Compound	Symmetry	Case	Theory	Remark	Result
Hf3ZrN2 (hafnium zirconium nitride)	No. 9	-	r²SCAN	doubtful: it includes the strain energy of another functional's geometry	enthalpy of formation -1.36 eV/atom
Fe3GaB (iron gallium boride)	No. 221	spins alternating (111) planes	GGA-PBEsol	-	volumetric mass density 7.577 g/cm^3; average nearest-neighbor distance 2.044 Å